Crystal & Space group & Case & Theory & Remark & Energy relative to the R-3m order with 40% unlike pairs [meV/atom] \\
\hline
GeBi2Te4 & R3m & R3m order with 30% unlike pairs & r²SCAN+rVV10 & - & 6.903 \\
SrBi2S4 & R3m & R3m ordering, 10% unlike pairs & r2SCAN & doubtful: it includes the strain energy of another functional's geometry & 127.1 \\
SiSb2Te4 & R3m & R3m ordering, 30% unlike pairs & LDA & doubtful: it includes the strain energy of another functional's geometry & 2.842 \\
Pb4S2SeTe & R3m & R3m ordering, 20% unlike pairs & SevenNet-0 (machine-learned potential) & - & 1.022 \\